DFT results

Bi14WO24 in P1 was studied in a calculation of effective masses (r2SCAN on HSE06's structure, without spin-orbit coupling), where its energy separation between the highest and second-highest valence bands at the VBM k-point equals 0.10 eV. Within r2SCAN, ScCoB₄ in Pbam, orthorhombic is found to have a volumetric mass density of 4.76 g/cc, a formation energy with respect to competing phases of -39 meV per atom, an atomisation energy per atom of 6.24 eV atom⁻¹ and a density of states at the Fermi level of 0.31 per eV per atom.